Calculations on C on Si's site near the interface of nitrided SiO2 on the polar faces of 4H-SiC (1.1 Å into the 4H-SiC from interface 2, the C face, (000-1), of 4H-SiC against nitrided SiO2, at a site bonded to 2 C + 2 N) with HISS (remark: one site in one model; shallow levels aren't counted; includes a wider rearrangement of the stack; its rebonding leaves an atom further out short of a bond) yield a most stable defect charge state at the valence-band edge of 4H-SiC of 2 e and a stable charge state at the CBM of 4H-SiC of -2 e.